Simulation summary

formula	system	method	remark	highest occupied level relative to that of the polar Pca2_1 phase, aligned at the anions [eV]	conduction band edge relative to that of the polar Pca21 phase, with levels aligned at the anions [eV]
P21/c monoclinic phase of Hf₀.₅Zr₀.₅O₂ with N dopants at 9.38% of anion sites and charge-neutralizing O vacancies at 4.69% of sites	stress-free, one quasi-random Hf16Zr16O55N6 cell	HSE06 on r2SCAN+rVV10 geometries	not checked against measurements; a more distorted form of the stress-free polar phase is lower	-0.03	0.20
antipolar orthorhombic ZrO₂ (Pbca) with 3.12% of the cations replaced by Ga and 1.56% of the anions by F	stress-free, one quasi-random Zr31GaO63F cell	HSE06 on r2SCAN+rVV10 geometries	not checked against measurements	-0.11	-0.26
yttrium-doped monoclinic HfO₂, S.G. P21/c, 6.25% cation-site doping, O-site vacancies 1.56% compensating and 1.56% uncompensated	stress-free, one quasi-random Hf30Y2O62 cell	HSE06 on r2SCAN+rVV10 geometries	not checked against measurements	-0.19	-0.05
antipolar orthorhombic (Pbca) HfO2 with In on 12.5% of the cation sites and compensating vacancies on 3.12% of the O sites	stress-free, one quasi-random Hf28In4O62 cell	HSE06 on r2SCAN+rVV10 geometries	not checked against measurements	-0.07	0.07
monoclinic (P21/c) Hf0.5Zr0.5O2 with La on 12.5% of the cation sites, Ce on 6.25% of the cation sites and compensating vacancies on 3.12% of the O sites	stress-free, one quasi-random Hf13Zr13La4Ce2O62 cell	HSE06 on r2SCAN+rVV10 geometries	not checked against measurements; the polar phase is strongly distorted	-0.12	0.25
antipolar orthorhombic Hf₀.₅Zr₀.₅O₂ (Pbca) with 3.12% of the cations replaced by Ga and 1.56% of the anions by F	stress-free, one quasi-random Zr16Hf15GaO63F cell	HSE06 on r2SCAN+rVV10 geometries	not checked against measurements	-0.11	-0.19
P21/c monoclinic phase of Hf₀.₅Zr₀.₅O₂ with Nd dopants at 18.8% of cation sites and charge-neutralizing O vacancies at 4.69% of sites	stress-free, one quasi-random Hf13Zr13Nd6O61 cell	HSE06 on r2SCAN+rVV10 geometries	not checked against measurements; the polar phase is strongly distorted; a more distorted form of the stress-free monoclinic phase is lower; 4f levels left out	-0.07	0.02
(Ga, Ta)-codoped t-ZrO₂ (P42/nmc) with dopants on 12.5% and 12.5% of cation sites, respectively	stress-free, one quasi-random Zr24Ga4Ta4O64 cell	HSE06 on r2SCAN+rVV10 geometries	not checked against measurements	-0.13	-0.02
P21/c-phase Hf₀.₅Zr₀.₅O₂ with 6.25% of cation sites Gd, 6.25% of cation sites Ga and 3.12% of O sites vacant to compensate charge	stress-free, one quasi-random Hf14Zr14Gd2Ga2O62 cell	HSE06 on r2SCAN+rVV10 geometries	not checked against measurements; 4f levels left out	-0.04	0.14
antipolar orthorhombic (Pbca) HfO2 with B on 12.5% of the cation sites and compensating vacancies on 3.12% of the O sites	stress-free, one quasi-random Hf28B4O62 cell	HSE06 on r2SCAN+rVV10 geometries	not checked against measurements	-0.09	0.01
tetragonal (P42/nmc) HfO2 with Al on 6.25% of the cation sites and compensating vacancies on 1.56% of the O sites	stress-free, one quasi-random Hf30Al2O63 cell	HSE06 on r2SCAN+rVV10 geometries	not checked against measurements; the tetragonal cell is distorted, and is tetragonal only on average	-0.05	0.44
P21/c monoclinic phase of HfO₂ with Ni dopants at 9.38% of cation sites and charge-neutralizing O vacancies at 4.69% of sites	stress-free, one quasi-random Hf29Ni3O61 cell	HSE06 on r2SCAN+rVV10 geometries	not checked against measurements	-0.12	0.14
antipolar orthorhombic (Pbca) HfO2 with Ce on 12.5% of the cation sites, with the dopants clustered on neighbouring sites	stress-free, Hf28Ce4O64 cell	HSE06 on r2SCAN+rVV10 geometries	not checked against measurements	-0.11	0.00
(Y, Ta) co-doped monoclinic ZrO₂ (P21/c) with 3.12% Y and 3.12% Ta on the cation sites	stress-free, one quasi-random Zr30YTaO64 cell	HSE06 on r2SCAN+rVV10 geometries	not checked against measurements	-0.01	-0.13
monoclinic (P21/c) ZrO2 with Y on 12.5% of the cation sites and compensating vacancies on 3.12% of the O sites	stress-free, one quasi-random Zr28Y4O62 cell	HSE06 on r2SCAN+rVV10 geometries	not checked against measurements; a more distorted form of the stress-free polar phase is lower	-0.05	0.04
antipolar o-Hf₀.₅Zr₀.₅O₂ (Pbca) with 12.5% La cation substitution compensated by 3.12% vacancies on the O sublattice	stress-free, one quasi-random Hf14Zr14La4O62 cell	HSE06 on r2SCAN+rVV10 geometries	not checked against measurements	-0.06	-0.06
t-Hf₀.₅Zr₀.₅O₂:Al (P42/nmc) with 6.25% Al on the cation sublattice and 1.56% charge-compensating V_O on the O sublattice	stress-free, one quasi-random Hf15Zr15Al2O63 cell	HSE06 on r2SCAN+rVV10 geometries	not checked against measurements	-0.14	0.43
tetragonal (P42/nmc) HfO2 with Cd on 9.38% of the cation sites and compensating vacancies on 4.69% of the O sites	stress-free, one quasi-random Hf29Cd3O61 cell	HSE06 on r2SCAN+rVV10 geometries	not checked against measurements; the tetragonal cell is distorted, and is tetragonal only on average	-0.05	0.61
antipolar orthorhombic Hf₀.₅Zr₀.₅O₂ (space group Pbca) with substitutional germanium at 6.25% of cation sites and charge-uncompensated vacancies at 3.12% of O sites	stress-free, one quasi-random Hf15Zr15Ge2O62 cell	HSE06 on r2SCAN+rVV10 geometries	not checked against measurements	-0.03	0.06
P21/c monoclinic phase of Hf₀.₅Zr₀.₅O₂ with Cd dopants at 3.12% of cation sites and charge-neutralizing O vacancies at 1.56% of sites	stress-free, one quasi-random Zr16Hf15CdO63 cell	HSE06 on r2SCAN+rVV10 geometries	not checked against measurements	-0.08	0.32
antipolar o-Hf₀.₅Zr₀.₅O₂ (Pbca) with 18.8% Al cation substitution compensated by 4.69% vacancies on the O sublattice	stress-free, one quasi-random Hf13Zr13Al6O61 cell	HSE06 on r2SCAN+rVV10 geometries	not checked against measurements	-0.01	-0.35
antipolar orthorhombic (Pbca) Hf0.25Zr0.75O2 with uncompensated vacancies on 4.69% of the O sites	stress-free, one quasi-random Zr24Hf8O61 cell	HSE06 on r2SCAN+rVV10 geometries	not checked against measurements	0.01	-0.01
monoclinic (P21/c) ZrO2 with Cd on 6.25% of the cation sites and compensating vacancies on 3.12% of the O sites	stress-free, one quasi-random Zr30Cd2O62 cell	HSE06 on r2SCAN+rVV10 geometries	not checked against measurements	0.00	0.13
t-HfO₂:Be (P42/nmc) with 3.12% Be on the cation sublattice and 1.56% charge-compensating V_O on the O sublattice	stress-free, one quasi-random Hf31BeO63 cell	HSE06 on r2SCAN+rVV10 geometries	not checked against measurements; the tetragonal cell is distorted, and is tetragonal only on average	-0.12	0.62
tetragonal (P42/nmc) HfO₂ doped with 6.25 at.% Ti (cation basis)	stress-free, one quasi-random Hf30Ti2O64 cell	HSE06 on r2SCAN+rVV10 geometries	not checked against measurements	-0.12	0.38
P21/c monoclinic phase of Hf₀.₅Zr₀.₅O₂ with Sb dopants at 12.5% of cation sites and charge-neutralizing O vacancies at 3.12% of sites	stress-free, one quasi-random Hf14Zr14Sb4O62 cell	HSE06 on r2SCAN+rVV10 geometries	not checked against measurements	0.16	-0.21
HfO₂ in the orthorhombic Pbcn structure with 25% Ti substitution on the cation sublattice	stress-free, one quasi-random Hf24Ti8O64 cell	HSE06 on r2SCAN+rVV10 geometries	not checked against measurements	-0.35	0.21